First-principles data

| Crystal | Space group | Method | Remark | Result |
|---|---|---|---|---|
| Y6Ag4AlGa | C2/m | r²SCAN | - | shortest distance from Y to its first shell of neighbours 3.052 Å; longest distance from Y to its first shell of neighbours 3.690 Å |
| Y5Nb2O12 | C2/m | r²SCAN | - | shortest distance from Y to its first shell of neighbours 2.258 Å; longest distance from Y to its first shell of neighbours 2.454 Å |
| Pu2C3-type diyttrium tricarbide | - | r²SCAN | doubtful: the cells may differ in a second way, such as a distortion that only some of them made, so their differences needn't come from the stated change | shortest distance from Y to its first shell of neighbours 2.508 Å |